Simulation summary

Ba3ScTe5 (P6_3/mcm, hexagonal) / r2SCAN + SOC (remark: The undoped crystal's own electrons and holes change the coefficient by 10 μV/K or more up to 10²⁰ per cm³ at 300 K, up to 10²¹ at 600 K and up to 10²¹ at 900 K, and the second set's often at heavier doping and lower temperature too. Those values, of which some even have their sign reversed, hang on the overlap, and on giving electrons and holes the same relaxation time. r2SCAN can close a real gap. HSE06 gives these bands no gap) / thermoelectric power of the undoped crystal parallel to the a axis at 300 K: -63 μV K⁻¹ / thermoelectric power of the undoped crystal parallel to the a axis at 600 K: -64 μV K⁻¹ / thermoelectric power of the undoped crystal parallel to the a axis at 900 K: -55 μV K⁻¹ / intrinsic Scc(300 K): -4 μV K⁻¹ / intrinsic Scc(600 K): 0 μV K⁻¹ / intrinsic Scc(900 K): 4 μV K⁻¹
TeSe2 (P-3m1) / r2SCAN + SOC (remark: The undoped crystal's own electrons and holes change the coefficient by 10 μV/K or more up to 10¹⁹ per cm³ at 300 K, up to 10²⁰ at 600 K and up to 10²⁰ at 900 K, and the second set's often at heavier doping and lower temperature too. Those values hang on the gap, and on giving electrons and holes the same relaxation time. r2SCAN usually makes a gap too narrow. HSE06 gives these bands a gap of 0.15 eV) / Seebeck coefficient α at 300 K without doping: 7 μV K⁻¹ / Seebeck coefficient α at 600 K without doping: 26 μV K⁻¹ / Seebeck coefficient α at 900 K without doping: 24 μV K⁻¹
BiRuTe (P2_1/c, monoclinic) / r2SCAN + SOC (remark: The undoped crystal's own electrons and holes change the coefficient by 10 μV/K or more up to 10¹⁹ per cm³ at 600 K and up to 10²⁰ at 900 K, and the second set's often at heavier doping and lower temperature too. Those values, of which some even have their sign reversed, hang on the gap, and on giving electrons and holes the same relaxation time. r2SCAN usually makes a gap too narrow. HSE06 gives these bands a gap of 0.76 eV) / Seebeck coefficient along the most conductive principal axis at 300 K without doping: -22 μV K⁻¹ / Seebeck coefficient along the most conductive principal axis at 600 K without doping: -150 μV K⁻¹ / Seebeck coefficient along the most conductive principal axis at 900 K without doping: -127 μV K⁻¹ / undoped Seebeck coefficient along the second-best conducting direction at 300 K: -147 μV K⁻¹ / undoped Seebeck coefficient along the second-best conducting direction at 600 K: -72 μV K⁻¹ / undoped Seebeck coefficient along the second-best conducting direction at 900 K: -71 μV K⁻¹
In2AlAsSe3 (Cm, monoclinic) / HSE06 + SOC / Seebeck coefficient along the most conductive principal axis at 900 K without doping: -262 μV K⁻¹ / undoped Seebeck coefficient along the second-best conducting direction at 900 K: -725 μV K⁻¹ / Seebeck coefficient α without doping (third most conductive axis, T = 900 K): -764 μV K⁻¹
Bi2MgS4 (C2/m, monoclinic) / HSE06 + SOC / Seebeck coefficient α at 900 K without doping: -415 μV K⁻¹
antiperovskite Y3InC / HSE06 + SOC / Seebeck coefficient α at 300 K without doping: -37 μV K⁻¹ / Seebeck coefficient α at 600 K without doping: -32 μV K⁻¹ / Seebeck coefficient α at 900 K without doping: -21 μV K⁻¹
Sr4Bi6O19 (I23, cubic) / HSE06 + SOC / Seebeck coefficient α at 900 K without doping: -836 μV K⁻¹
YbGa2 (P63/mmc) / r2SCAN + SOC (remark: The undoped crystal's own electrons and holes change the coefficient by 10 μV/K or more up to 10²¹ per cm³ at 300 K, up to 10²¹ at 600 K and up to 10²¹ at 900 K, and the second set's often at heavier doping and lower temperature too. Those values, of which some even have their sign reversed, hang on the overlap, and on giving electrons and holes the same relaxation time. r2SCAN can close a real gap) / thermoelectric power of the undoped crystal parallel to the a axis at 300 K: -62 μV K⁻¹ / thermoelectric power of the undoped crystal parallel to the a axis at 600 K: -74 μV K⁻¹ / thermoelectric power of the undoped crystal parallel to the a axis at 900 K: -72 μV K⁻¹ / intrinsic Scc(300 K): -38 μV K⁻¹ / intrinsic Scc(600 K): -58 μV K⁻¹ / intrinsic Scc(900 K): -71 μV K⁻¹
HgGeTe (P3m1, trigonal) / r2SCAN + SOC (remark: The undoped crystal's own electrons and holes change the coefficient by 10 μV/K or more up to 10²¹ per cm³ at 300 K, up to 10²¹ at 600 K and up to 10²¹ at 900 K, and the second set's often at heavier doping and lower temperature too. Those values, of which some even have their sign reversed, hang on the overlap, and on giving electrons and holes the same relaxation time. r2SCAN can close a real gap. HSE06 gives these bands no gap) / Seebeck coefficient α at 300 K without doping: -6 μV K⁻¹ / Seebeck coefficient α at 600 K without doping: -11 μV K⁻¹ / Seebeck coefficient α at 900 K without doping: -15 μV K⁻¹
chalcopyrite magnesium silicon diphosphide / r2SCAN + SOC / thermoelectric power of the undoped crystal parallel to the a axis at 900 K: -462 μV K⁻¹ / intrinsic Scc(900 K): -473 μV K⁻¹
Hg4Te3Se (Pmn2_1, orthorhombic) / r2SCAN + SOC (remark: The undoped crystal's own electrons and holes change the coefficient by 10 μV/K or more up to 10¹⁹ per cm³ at 300 K, up to 10²⁰ at 600 K and up to 10²⁰ at 900 K, and the second set's often at heavier doping and lower temperature too. Those values, of which some even have their sign reversed, hang on the gap, and on giving electrons and holes the same relaxation time. r2SCAN usually makes a gap too narrow. HSE06 gives these bands no gap) / Seebeck coefficient α at 300 K without doping: -76 μV K⁻¹ / Seebeck coefficient α at 600 K without doping: -71 μV K⁻¹ / Seebeck coefficient α at 900 K without doping: -65 μV K⁻¹
SrYAuTe3 (P2_1/m, monoclinic) / HSE06 + SOC / Seebeck coefficient α at 600 K without doping: -62 μV K⁻¹ / Seebeck coefficient α at 900 K without doping: -88 μV K⁻¹
SrAg2O4 (I4_1/a, tetragonal) / r2SCAN + SOC (remark: The undoped crystal's own electrons and holes change the coefficient by 10 μV/K or more up to 10¹⁹ per cm³ at 900 K, and the second set's often at heavier doping and lower temperature too. Those values hang on the gap, and on giving electrons and holes the same relaxation time. r2SCAN usually makes a gap too narrow. HSE06 gives these bands a gap of 2.47 eV; The holes are so heavy that they may hop rather than move in bands, which the calculation assumes) / thermoelectric power of the undoped crystal parallel to the a axis at 900 K: -336 μV K⁻¹ / intrinsic Scc(900 K): -169 μV K⁻¹
SbAs3Se6 (P2_1/m, monoclinic) / HSE06 + SOC / Seebeck coefficient α at 600 K without doping: -397 μV K⁻¹ / Seebeck coefficient α at 900 K without doping: -292 μV K⁻¹
NdSb (Fm-3m) / r2SCAN + SOC (remark: The undoped crystal's own electrons and holes change the coefficient by 10 μV/K or more up to 10²¹ per cm³ at 300 K, up to 10²¹ at 600 K and up to 10²¹ at 900 K, and the second set's often at heavier doping and lower temperature too. Those values, of which some even have their sign reversed, hang on the overlap, and on giving electrons and holes the same relaxation time. r2SCAN can close a real gap. In the DFT code and without spin-orbit coupling, HSE06 gives these bands no gap) / Seebeck coefficient α at 300 K without doping: -8 μV K⁻¹ / Seebeck coefficient α at 600 K without doping: -15 μV K⁻¹ / Seebeck coefficient α at 900 K without doping: -20 μV K⁻¹
dicopper sulfide (P4_32_12, tetragonal) / r2SCAN + SOC (remark: The undoped crystal's own electrons and holes change the coefficient by 10 μV/K or more up to 10¹⁹ per cm³ at 900 K, and the second set's often at heavier doping and lower temperature too. Those values, of which some even have their sign reversed, hang on the gap, and on giving electrons and holes the same relaxation time. r2SCAN usually makes a gap too narrow. HSE06 gives these bands a gap of 1.73 eV) / Seebeck coefficient α at 600 K without doping: -556 μV K⁻¹ / Seebeck coefficient α at 900 K without doping: -384 μV K⁻¹